| Crystal | Case | Method | Remark | Vacuum level step across the film (positive-polarization side minus negative-polarization side) [eV] |
|---|---|---|---|---|
| isolated ZnO(0001) slab of 7 cation planes built from the P6_3mc wurtzite phase | 2×2 slab, positive and negative faces covered with OH⁻ and H⁺, respectively, at 2 per 36 Å² each | PBEsol on r2SCAN+rVV10 geometries | not checked against measurements; sensitive to the arrangement of H | -0.34 |
| free-standing (011) slab of polar orthorhombic (Pca21) Hf0.5Zr0.5O2 with 8 cation layers | polarization parallel to c, Hf and Zr on alternate planes, -3% in-plane biaxial strain, 1 × (OH⁻ added at the polarization's positive face, H⁺ added at its negative face) per 35 Å² cell | r2SCAN on r2SCAN+rVV10 geometries | not checked against measurements; it may have no barrier to the lower form; sensitive to the arrangement of H; only metastable | 1.10 |
| a free-standing (011) film of 8 cation layers cut from polar orthorhombic (Pca21) ZrO2 | polar axis c, with 1 × (3 O replaced by 2 N) on each face per 38 Å² cell | LDA on r2SCAN+rVV10 geometries | not checked against measurements | -0.50 |